First-principles data

* A15 Mo3Sn (Pm-3n): r2SCAN formation enthalpy 0.1 eV/atom